DFT results

Pca2_1 Hf0.5Zr0.5O2 (111) slab in vacuum (5 cation layers), polar c axis, alternating Hf/Zr planes, 1 × (O → 2 F) per 45 Å² surface cell on each side by r2SCAN+rVV10 (remark: not checked against measurements) → mid-film polar off-centering as a proportion of bulk, measured along the bulk off-centering direction 73 %, in-plane cation–anion polar displacement magnitude δ∥ at the film center 0.211 Å, surface-normal component of the polar displacement at mid-thickness (cations vs. anions, toward the positive face) 0.062 Å
gas-phase reaction Sn(NHtBu)4 → Sn(NH2)(NHtBu)3 + Me2C=CH2 by PBE0-D3(BJ) (remark: not checked against measurements) → ΔH‡ (298 K), one step 256.9 kJ/mol, ΔS‡ (298 K, 1 bar), one step -7 J/(mol K)
gas-phase negative ion formation via e⁻ + ZrOF2 → ZrOF + F⁻ by PBE0-D3(BJ)//ωB97X-D3(BJ) (remark: not checked against measurements) → thermochemical onset at 0 K 3.13 eV
Cu [Fm-3m], solute Mn on the (100) surface, unreconstructed, with the step along [011], on the vicinal (9 -1 1) surface with terraces 11.4 Å wide, one Mn per 7.6 Å of step by PBEsol (remark: not checked against measurements; the binding is too near zero to tell its sign) → E_terrace − E_step (total energies at the most stable site of each kind, positive if the step is preferred) 0.04 eV, step energy change Δβ per unit length (Mn moved from terrace to step) -5 meV/Å, dilute-limit Boltzmann estimate of log10(best step site occupancy/best terrace site occupancy) at 25 °C 0.7, dilute-limit Boltzmann estimate of log10(best step site occupancy/best terrace site occupancy) at 200 °C 0.4, dilute-limit Boltzmann estimate of log10(best step site occupancy/best terrace site occupancy) at 400 °C 0.3
Σ11 (113)[1-10] symmetric tilt grain boundary in rock-salt HfN by PBEsol (remark: not checked against measurements) → work of separation of the interface 2.92 J m⁻²
HCl on Rh(111) with 6.0 preadsorbed Cl atoms per nm², A = 1.01 nm² by RPBE//rev-vdW-DF2 (remark: the same calculation in rev-vdW-DF2 missed its lab check on clean surfaces) → energy of adsorption (negative = exothermic) 0.13 eV, weakening of adsorption relative to the clean surface (positive if weaker) -0.03 eV
non-crystalline In–Ga–Zn oxide with [In]:[Ga]:[Zn] = 5:1:6, 36 Zn atoms, defect-free, melt-quenched sample 2 by HSE06 on r2SCAN geometries (remark: such values missed their lab check; a learned potential made the glass) → ⁶⁷Zn C_Q magnitude averaged over all sites 21.1 MHz, ⁶⁷Zn QCC C_Q (mean magnitude over the 29 atoms with oxygen coordination number 4) 22.0 MHz, ⁶⁷Zn QCC C_Q (mean magnitude over the 7 atoms with oxygen coordination number 5) 17.4 MHz
InGaZnO4 in a low-density amorphous state at 5.53 g/cm³, O atom (bonded to 2 In and 2 Ga at 1.89 to 2.30 Å), defect-free, melt-quenched sample 7 by r2SCAN with semicore states (remark: such values missed their lab check; a learned potential made the glass) → C_Q (e²qQ/h) of ¹⁷O 3.22 MHz
EtOH adsorbed on Si(100)-(2×1), with one Cl on each dimer atom, coverage 0.85 per nm², intact by HSE06-D3//r2SCAN+rVV10 (remark: not checked against measurements) → adsorption energy, defined as E(adsorbate/surface) − E(surface) − E(free adsorbate) -0.23 eV
β-Ga2O3, P_{O} center, charge +2, spin 1/2, on the O site with 3 Ga at a mean 1.91 Å, about C1 symmetry, nucleus: Ga with 3 O at 1.80 to 1.85 Å and 1 P at 2.24 Å, 2.24 Å from the atom with the most spin by PBEsol on HSE06 geometries (remark: this charge is never the stable one) → ⁶⁹Ga quadrupole coupling constant 15.7 MHz, spin-up minus spin-down electron count in the atom's Voronoi cell 0.011 electrons
amorphous Ga-Zn mixed oxide with a molar Ga-to-Zn ratio of 1:1, Ga atom (bonded to 4 O and 1 H; to 4 O without the defect; 2.03 Å from the defect) at an O vacancy holding one H (charge +1; as H on metal; the missing O was bonded to 2 Ga and 1 Zn; nearest metals Zn at 1.9 Å, Ga at 2.1 Å, Ga at 2.2 Å, Ga at 3.2 Å and Zn at 3.2 Å) by LAK on r2SCAN geometries (remark: such values missed their lab check; a learned potential made the glass) → C_Q(⁷¹Ga) 21.8 MHz
molybdenum selenide Mo3Se4 [R-3, no. 148], geometry optimized at the r²SCAN level by HSE06 + Boltzmann transport with a constant mean free path (remark: the same calculation in r2SCAN missed its lab check; this method found a gap on its coarse mesh, which may be false) → ordinary Hall coefficient for B ∥ a and ωcτ ≪ 1 at 295 K (RH < 0 for electrons) 2.62 ×10⁻¹⁰ m³/C, ordinary weak-field Hall coefficient at 295 K with the field along the c axis (negative for electron-like carriers) 74.2 ×10⁻¹⁰ m³/C, ordinary Hall effect (OHE) coefficient averaged over orientations at 295 K (weak field, negative for electrons) 26.5 ×10⁻¹⁰ m³/C
the aqueous cleavage of the Si-N bond of Si(NHSiH3)2(OH)-NHSiH3 (a cluster model of silicon nitride) by HF, 3 further explicit waters, etchant at 1 mol/L, associative path by ωB97M-V/SMD//B3LYP-D4 (remark: this method missed its lab check) → Gibbs free energy of the reactant complex relative to the separated reactants at 25 °C 32.5 kJ/mol, Gibbs free energy of the first transition state (Si-F bond formation) relative to the separated reactants at 25 °C 45.4 kJ/mol, Gibbs free energy of the first intermediate (adduct) relative to the separated reactants at 25 °C -8.1 kJ/mol, ΔG(IM2) relative to isolated reactants (adduct, T = 25 °C) -4.8 kJ/mol, ΔG(isolated reactants → transition state 2) for cleavage of the Si–N bond at 25 °C 2.5 kJ/mol, ΔG of the product complex vs. separated reactants (25 °C) -25.4 kJ/mol
carbon dangling bond (three silicon neighbors) with added fluorine near the interface between SiO2 and the polar faces of 4H-SiC (model 3), distance from interface 2 0.9 Å, within 4H-SiC, (000-1) C-face in contact with SiO2 by HISS (remark: one site in one model; shallow levels aren't counted; a lower structure may be missing; a nearby site is lower; a lower state of another sort isn't counted; includes a wider rearrangement of the stack) → stable charge state in the p-type limit (EF at the top of the 4H-SiC valence band) 0.00 e, stable charge state for EF at the 4H-SiC conduction band minimum -2 e
Ge [Fd-3m, no. 227], indium at a substitutional germanium site at the extrinsic stacking fault on the (111) plane, net charge -1 e by r2SCAN (VASP) (remark: not checked against measurements) → segregation energy at the site closest to the fault plane (negative = bound) 0.004 eV, minimum segregation energy among sites near the fault, negative if attractive -0.026 eV
splitting of Si3H8* into SiH3SiH2* and SiH3* on the C54-TiSi2(111) surface with silicon as the outermost layer by harmonic transition-state theory on r2SCAN+rVV10//rev-vdW-DF2 (remark: the same calculation in rev-vdW-DF2 missed its lab check on barriers; an earlier saddle may be higher; it probably has a faster way to split) → 200 °C forward rate constant, log10(k/s⁻¹) 8.7, 300 °C forward rate constant, log10(k/s⁻¹) 9.4, 400 °C forward rate constant, log10(k/s⁻¹) 9.9, log10 of the reverse rate constant in s⁻¹ at 300 °C, per site at unit coverages 6.6, log10 γ at 300 °C, γ = reaction probability per gas-surface collision -1.6